{"compound": "orthorhombic FeLaO3", "space_group": "Pnma", "method": "r2SCAN+U fit to orders, Monte Carlo", "Néel temperature by the fit to orders [K]": 612, "experimental value": "Néel temperature 750 K (perovskite, G-type)"}
{"compound": "MnRb2Cl4", "space_group": "I4/mmm", "method": "r2SCAN+U fit to orders, Monte Carlo", "Néel temperature by the fit to orders [K]": 44, "experimental value": "Néel temperature 56.5 K (K2NiF4 type, susceptibility and spin-flop)"}